First-principles data

Q: What does r²SCAN+rVV10 give for MoCl5 adsorbed on a full inhibitor layer of HCOOH (bound by HCOOH + NH2* → CHO2* + NH3; 4.3 per nm²) on NH2/NH-terminated amorphous Si3N4 (4.3 NH2/nm², 4.3 NH/nm²) (1.16 nm² surface unit cell) (remark: not checked against measurements; one patch of a glass that a learned potential made; the slab has a lower form)?
A: The molecular ΔE_ads (negative for binding) is -1.09 eV.